Simulation summary

1. LaPtAgAl2 (P4/nmm): r2SCAN ε″ (interband, 3 eV) 6.2, ε″ (interband, 5 eV) 8.3
2. Y2AuGa (P4/mmm): r2SCAN ε″ (interband, 3 eV) 11, ε″ (interband, 5 eV) 5.6
3. Y4Pd12Al (Im-3m): r2SCAN ε″ (interband, 3 eV) 14, ε″ (interband, 5 eV) 7.2
4. ScPt2Ga (I4/mmm): r2SCAN ε″ (interband, 3 eV) 15, ε″ (interband, 5 eV) 10
5. YRhInGa4 (P4/mmm): r2SCAN ε″ (interband, 3 eV) 20, ε″ (interband, 5 eV) 8.3
6. Sr3Au3Ga8 (C2/m): r2SCAN ε″ (interband, 0.5 eV) 94, ε″ (interband, 0.75 eV) 69, ε″ (interband, 1 eV) 49, ε″ (interband, 1.25 eV) 41, ε″ (interband, 1.5 eV) 33, ε″ (interband, 2 eV) 21
7. Hf4Cu2S (C2/m): r2SCAN ε″ (interband, 3 eV) 11, ε″ (interband, 5 eV) 8.6
8. La2Zn3Ge4 (Cmce): r2SCAN ε″ (interband, 0.5 eV) 78, ε″ (interband, 0.75 eV) 38, ε″ (interband, 1 eV) 28, ε″ (interband, 1.25 eV) 30, ε″ (interband, 1.5 eV) 30, ε″ (interband, 2 eV) 25